| Formula | Functional | Remark | Result |
|---|---|---|---|
| a-Al2O3 with a Mo3Zr overlayer | DFT (r2SCAN) | a learned potential made the glass; this method failed a lab check: effective work function on HfO₂ | effective gate work function φ_m,eff 3.69 eV |
| a-HfO2 with a CoHf overlayer | DFT (r2SCAN) | a learned potential made the glass; this method failed a lab check: effective work function on HfO₂ | effective gate work function φ_m,eff 3.66 eV |
| a-SiO2 with a MoPt overlayer | DFT (r2SCAN) | a learned potential made the glass | effective gate work function φ_m,eff 4.58 eV; metal work function after separation from the dielectric 4.59 eV; work per unit area to separate the interface without relaxation 0.990 J/m² |
| a-SiO2 with a BiMn overlayer | DFT (r2SCAN) | a learned potential made the glass | effective gate work function φ_m,eff 3.92 eV; metal work function after separation from the dielectric 3.97 eV; work per unit area to separate the interface without relaxation 0.036 J/m² |
| Ga3Al on amorphous Al2O3 | DFT (r2SCAN) | a learned potential made the glass; this method failed a lab check: effective work function on HfO₂ | effective gate work function φ_m,eff 3.86 eV |
| a-HfSiO4 with a PtRe overlayer | DFT (r2SCAN) | a learned potential made the glass; this method failed a lab check: effective work function on HfO₂ | effective gate work function φ_m,eff 4.88 eV |
| Ti3La on amorphous HfO2 | DFT (r2SCAN) | a learned potential made the glass; this method failed a lab check: effective work function on HfO₂ | effective gate work function φ_m,eff 3.34 eV |
| W3Mn on amorphous Al2O3 | DFT (r2SCAN) | a learned potential made the glass; this method failed a lab check: effective work function on HfO₂ | effective gate work function φ_m,eff 4.04 eV |
| a-Al2O3 with a Hf3Zr overlayer | DFT (r2SCAN) | a learned potential made the glass; this method failed a lab check: effective work function on HfO₂ | effective gate work function φ_m,eff 3.60 eV |
| a-HfO2 with a Ba overlayer | DFT (r2SCAN) | a learned potential made the glass; this method failed a lab check: effective work function on HfO₂ | effective gate work function φ_m,eff 3.30 eV |
| a-HfO2 with a Rh overlayer | DFT (r2SCAN) | a learned potential made the glass; this method failed a lab check: effective work function on HfO₂ | effective gate work function φ_m,eff 4.67 eV |
| a-HfSiO4 with a W3Mn overlayer | DFT (r2SCAN) | a learned potential made the glass; this method failed a lab check: effective work function on HfO₂ | effective gate work function φ_m,eff 4.25 eV |